DFT results

Ga_Al near the a-Al2O3/a-InGaZn4O7 interface, d = 1.8 Å from interface 2 into a-Al2O3, local coordination 5 × O by TASK (remark: one site in one model; shallow levels aren't counted) → thermodynamically stable charge state for all Fermi levels in the gap of amorphous InGaZn4O7 0.00 e